DFT results

Li4Cu2GeSb [P-4m2, no. 115], +3.6% (100) biaxial strain, out-of-plane dimension fixed | GGA-PBE | DOS near EF (about ±0.2 eV): 0.220 states/eV per atom | energy difference ΔE with respect to the unstrained lattice: 14.74 meV per atom | mean biaxial stress (tension positive): 4.202 GPa
K2Au3 [Immm, no. 71], +2.4% equibiaxial strain in (001) | r²SCAN | DOS near EF (about ±0.2 eV): 0.197 states/eV per atom | energy difference ΔE with respect to the unstrained lattice: 11.30 meV per atom | mean biaxial stress (tension positive): 2.584 GPa
Ge6O [P-31m, no. 162] | r²SCAN (remark: doubtful: the k-mesh, or the interpolation on it, may be too coarse) | DOS near EF (about ±0.2 eV): 0.469 states/eV per atom
Ru5Pt3 [P-6m2, no. 187], -1% equibiaxial strain in (0001) | r²SCAN | DOS near EF (about ±0.2 eV): 1.045 states/eV per atom | energy difference ΔE with respect to the unstrained lattice: 5.143 meV per atom | mean biaxial stress (tension positive): -6.119 GPa
gamma-Nb4N3 | r²SCAN | DOS near EF (about ±0.2 eV): 0.372 states/eV per atom
MnRuSn4 [I422] | GGA-PBEsol | DOS near EF (about ±0.2 eV): 0.532 states/eV per atom | DOS spin polarization near EF: -23.61 % | highest spin moment of any atom: 2.800 Bohr magnetons
ordered NiSi0.25Ge0.75 [Pm, no. 6], +3.6% [001]/[010] shear strain | optB88-vdW | DOS near EF (about ±0.2 eV): 0.320 states/eV per atom | energy difference ΔE with respect to the unstrained lattice: 3.892 meV per atom | τ: 2.465 GPa
LaTiAl4 [P6/mmm, no. 191], +3% [11-20] uniaxial strain | PW91 | DOS near EF (about ±0.2 eV): 0.648 states/eV per atom
Co2SSb2O [Pm, no. 6], +0.75% equibiaxial strain in (010) | GGA-PBEsol (remark: doubtful) | DOS near EF (about ±0.2 eV): 0.256 states/eV per atom
V2Te3 [R-3, no. 148], with the lattice vectors of Cr2Te3 | LDA | DOS near EF (about ±0.2 eV): 1.038 states/eV per atom | DOS spin polarization near EF: 69.24 % | highest spin moment of any atom: 1.919 Bohr magnetons
W3Ge2Si4 [I4/mmm] | r²SCAN | DOS near EF (about ±0.2 eV): 0.103 states/eV per atom
Ga2AlNAs2 [P3m1, no. 156], -0.75% equibiaxial strain in (0001) | GGA-PBEsol | DOS near EF (about ±0.2 eV): 0.106 states/eV per atom
AuPdPtSn [F-43m, no. 216], with the lattice vectors of AuCuPtSn | LDA | DOS near EF (about ±0.2 eV): 0.405 states/eV per atom | ⟨vF⟩: 9.235 10⁵ m/s
CoPd3 [Pm-3m, no. 221], under 4 GPa | r²SCAN | DOS near EF (about ±0.2 eV): 1.401 states/eV per atom | ⟨vF⟩: 2.715 10⁵ m/s | DOS spin polarization near EF: -77.70 % | highest spin moment of any atom: 2.212 Bohr magnetons [experiment: CoPd3 (phase not stated) at ambient pressure: ordered moment 1.92 μB (for Co, neutron diffraction)]
CrB-type YSi | LDA (VWN) | DOS near EF (about ±0.2 eV): 0.547 states/eV per atom | ⟨vF⟩: 4.240 10⁵ m/s
Cu7In3 [C2, no. 5], +1% [010] uniaxial strain | GGA-PBE | DOS near EF (about ±0.2 eV): 0.269 states/eV per atom | energy difference ΔE with respect to the unstrained lattice: 0.192 meV per atom
Ru2Rh [C2/c, no. 15], -1.2% [001] uniaxial strain | r²SCAN | DOS near EF (about ±0.2 eV): 0.849 states/eV per atom | energy difference ΔE with respect to the unstrained lattice: 2.705 meV per atom | longitudinal stress in uniaxial tension (+) or compression (−): -5.026 GPa
ordered Na0.5Li0.5Sn2As2 [P2/m, no. 10], +1.6% equibiaxial strain in (001) | PBE+D3 | DOS near EF (about ±0.2 eV): 0.331 states/eV per atom
AuCu I, +0.5% equibiaxial strain in (001) | GGA-PBEsol | DOS near EF (about ±0.2 eV): 0.296 states/eV per atom | mean biaxial stress (tension positive): 0.767 GPa
ordered Ba0.5Ca0.5PbO3 [P4/mmm, no. 123] | GGA-PBEsol (remark: doubtful) | DOS near EF (about ±0.2 eV): 0.104 states/eV per atom
Pb2TiTaO6 [I4/m, no. 87] | r²SCAN | DOS near EF (about ±0.2 eV): 0.288 states/eV per atom
Pb2SbBr [P4/mmm], on the lattice of Pb2SbCl | PW91 | DOS near EF (about ±0.2 eV): 0.256 states/eV per atom
GeSi3C3Sn [Cm, no. 8] | r²SCAN | DOS near EF (about ±0.2 eV): 0.063 states/eV per atom
MoReP2 [P-3m1, no. 164] | PBE+SOC | DOS near EF (about ±0.2 eV): 0.505 states/eV per atom